Calculated properties

## GeSi<sub>2</sub>O<sub>6</sub> (C2, monoclinic), +2% isotropic strain within the (001) plane
HSE06@PBE results
computed band-gap energy: 6.4 eV